Computed values

When one Na atom on free-standing monolayer 1T-HfS2 with one S vacancy in the upper face (where it lands from above) is calculated with r2SCAN+rVV10 (remark: the spin state depends on the k-mesh), the m_Hirshfeld(Na) is 0.00 μB and the net spin magnetization is 1 μB. When one Na atom on free-standing monolayer 1H-MoSe2 with O in place of one Se of the upper face (where it lands from above) is calculated with r2SCAN+rVV10 (remark: the spin state depends on the k-mesh), the m_Hirshfeld(Na) is 0.00 μB and the net spin magnetization is 1 μB.